Computed values

reaction RuCp2* → Ru(cyclo[CCHCHCHCH])(Cp)* + H* on Al-terminated RuAl(100) precovered with 5.0 C2H5 per nm², 1.61 nm² cell by harmonic transition-state theory on RPBE//rev-vdW-DF2 (remark: may be too fast, as any rise to the separated fragments isn't counted; the reactant is unbound in this method, so this means little) → log10(k_1/s⁻¹), forward step, T = 200 °C -23.9, log10(k_1/s⁻¹), forward step, T = 300 °C -17.6, log10(k_1/s⁻¹), forward step, T = 400 °C -13.2